First-principles data

zinc blende gallium arsenide (space group F4̄3m, No. 216), (N_As–V_Ga) defect complex, defect charge of -3 / r2SCAN meta-GGA (remark: such values missed their lab check; one k-point can split like atoms by about 0.3 eV) / mean initial-state As 3d binding energy shift of 3 atoms at 3.0 Å from the defect centre, relative to the pristine crystal -1.33 eV / As 3d EB(defective) − EB(pristine) in the initial-state picture for an atom 4.0 Å from the defect centre -0.63 eV / mean initial-state As 3d binding energy shift of 3 atoms at 4.8 Å from the defect centre, relative to the pristine crystal -0.63 eV
CuAu-I ordered InGaAs₂ (space group P4̄m2, No. 115), (V_As–Hᵢ) defect complex, alternating In and Ga (001) planes (real alloy largely random), charge state +2 / r2SCAN meta-GGA (remark: such values missed their lab check; one k-point can split like atoms by about 0.3 eV) / average initial-state As 3d core-level shift (CLS, binding-energy scale) from pristine bulk for 4 atoms in the shell 4.0 Å from the defect center, lower in value of the shell's 2 environments 0.39 eV / As 3d BE(defective) − BE(pristine), initial state only, 2-atom mean for the higher-valued of 2 kinds of site at 4.0 Å from the defect centre 0.58 eV / mean initial-state As 3d binding energy shift of 4 atoms at 4.4 Å from the defect centre, relative to the pristine crystal 0.57 eV